compound; space group; method; V/N [Å3/atom]
In₃GaAs₃Sb; Pmm2; DFT-LDA; 27.6